| Formula | Symmetry | Case | Functional | Remark | Result |
|---|---|---|---|---|---|
| NbSi | Cmcm | dilute Cr solute | r2SCAN | - | enthalpy of dissolution per Cr atom 0.23 eV; E_sol(Cr) at the solubility limit 0.48 eV; Cr solute misfit volume ΔV -2.2 Å3 |
| Ni2HfGa | Fm-3m | (311) surface, no spin | r²SCAN+rVV10 | - | surface energy per unit area 2.46 J/m2 |
| CsCl-type RuSi | Pm-3m | (211) surface | r2SCAN | - | electron work function 4.83 eV |
| NbPRh | Pnma, orthorhombic | (210) slab | r2SCAN | on (210), with the saddle 0.21 eV below the gas | DFT-r2SCAN reaction barrier for H₂ dissociation starting from the free molecule and clean surface 0 eV |